Simulation summary

HSE06+BSE predicts that tetragonal B5 N4 P1 (I-4, no. 82) has an index of refraction at 589 nm (excitons included) of 2.401. MACE-MPA-0 (machine-learned potential) predicts that Ti3Rh (Fm-3m) (remark: not the ground state; without LO-TO splitting) has an ω_max(Γ) of 207 cm^-1. LDA predicts that tetragonal Ba4 Ge3 Hf1 O12 (P4/mmm, no. 123) (remark: doubtful) has a hole effective mass mh* harmonically averaged over directions of 1.137 m_0. r2SCAN+SOC predicts that orthorhombic Al6 Ga3 Hf2 Zr1 (Fmmm, no. 69) (+0.8% biaxial strain in the (001) plane) has a density of electronic states g(E) within roughly 0.4 eV on either side of the Fermi level of 0.286 states/eV per atom, a strain energy per atom of 2.023 meV/atom and a mean in-plane stress (negative in compression) of 2.301 GPa. rVV10 gives ZrTaSnSe6 (P3m1) a density of electronic states g(E) within roughly 0.2 eV on either side of the Fermi level of 0.323 states/eV per atom, a G_Hill of 21.43 GPa, a Young's modulus (Voigt–Reuss–Hill average) of 53.92 GPa, an elastic stiffness c11 of 106.9 GPa, an elastic stiffness c12 of 27.61 GPa and an elastic stiffness c13 of 13.87 GPa. PBEsol gives β-MoB2 (R-3m, no. 166) (remark: without LO-TO splitting) an ω_max(Γ) of 927 cm^-1. r2SCAN+D3(BJ) gives rhombohedral Se6 Ti2 Zr1 (R-3, no. 148) (+4.5% biaxial strain in the (0001) plane) (remark: without LO-TO splitting) an ω_max(Γ) of 252 cm^-1. PBEsol gives trigonal Cl1 Cs1 O6 Ti1 (P312, no. 149) a volume per atom of 15 Å³/atom. HSE06 gives monoclinic Ag4 In1 (C2/m, no. 12) a density of electronic states g(E) within roughly 0.2 eV on either side of the Fermi level of 0.246 states/eV per atom. vdW-DF2 gives hexagonal C1 Co1 N2 (P6_3/mmc, no. 194) a volume per atom of 10 Å³/atom. PET-OMAD-S (machine-learned potential) predicts that tetragonal Al1 Cu1 S4 Zn2 (I-42m, no. 121) has a ΔEf of -0.8 eV/atom. r2SCAN gives cubic Se3 W1 (Pm-3m, no. 221) (+0.8% biaxial strain in the (001) plane) a volume per atom of 30 Å³/atom.